Within r²SCAN+SOC, W substituting for Zr in Zr2NiZn3 (P63/mmc) (1 in 12) is found to have an electronic density of states near the Fermi level (within about 0.4 eV) of 0.798 states/eV per atom.
Within DFT-PBEsol, a neutral Cu vacancy (next to 8 Al, 5 Cu and 1 Ni) in Ir2Ni3Cu3Al8 (P4mm) (32-atom cell) is found to have an electronic density of states near the Fermi level (within about 0.4 eV) of 0.361 states/eV per atom.
Within BEEF-vdW, the neutral point defect V_Al in hexagonal Al3Pd2U (P6/mmm) (supercell of 36 atoms) (remark: not the ground state) is found to have an electronic density of states near the Fermi level (within about 0.4 eV) of 1.036 states/eV per atom, a spin polarization near the Fermi level of 54.74 %, a total magnetization of the cell of 14.48 μB and a maximum site-projected spin moment of 2.285 μB.
The point defect Cu_Rh in monoclinic Al7Rh2Ru5 (P2/m) (1 of 4 replaced) was studied in DFT-HSE06, where its electronic density of states near the Fermi level (within about 0.4 eV) equals 0.329 states/eV per atom.
Within DFT-r2SCAN, VWRh6 (P-6m2) is found to have an electronic density of states near the Fermi level (within about 0.4 eV) of 0.678 states/eV per atom.
Within DFT-HSE06, monoclinic Au8Pd2Y (C2/m) is found to have an electronic density of states near the Fermi level (within about 0.4 eV) of 0.302 states/eV per atom.
A neutral Sc vacancy in MgScPd4Ga2 (R-3m) (32-atom cell) was studied in DFT-r2SCAN, where its electronic density of states near the Fermi level (within about 0.4 eV) equals 0.446 states/eV per atom.
rhombohedral Sn6InCu3Au2 (R-3) was studied in DFT-HSE06, where its electronic density of states near the Fermi level (within about 0.4 eV) equals 0.329 states/eV per atom.
The point defect Re_Ti in B11 AuTi (1 of 16 replaced) was studied in AM05, where its electronic density of states near the Fermi level (within about 0.4 eV) equals 0.657 states/eV per atom.
The point defect Nb_Zr in hexagonal GaZr2N (P63/mmc) (1 of 16 replaced) was studied in DFT-HSE06, where its electronic density of states near the Fermi level (within about 0.4 eV) equals 0.304 states/eV per atom.
The neutral point defect O_i in tetragonal PtRhYSi2 (I-4m2) (supercell of 25 atoms) was studied in BEEF-vdW, where its electronic density of states near the Fermi level (within about 0.4 eV) equals 0.507 states/eV per atom.
Sc7Co2Se2 (Imm2) was studied in optPBE-vdW, where its electronic density of states near the Fermi level (within about 0.4 eV) equals 0.894 states/eV per atom.
Within rev-vdW-DF2, the point defect Sn_In in tetragonal InSrBa2 (P4/mmm) (x_Sn = 10%) is found to have an electronic density of states near the Fermi level (within about 0.4 eV) of 1.145 states/eV per atom.
Ru5Ge (P2/m) was studied in LAK, where its electronic density of states near the Fermi level (within about 0.4 eV) equals 1.013 states/eV per atom.
Within DFT-PBEsol, monoclinic Cu2GeSeTe2 (Cm) is found to have an electronic density of states near the Fermi level (within about 0.4 eV) of 0.314 states/eV per atom.
Within DFT-HSE06, a neutral Se vacancy (next to 1 Ag and 3 In) in AgIn4SbSe8 (R3m) (28-atom cell) is found to have an electronic density of states near the Fermi level (within about 0.4 eV) of 0.179 states/eV per atom.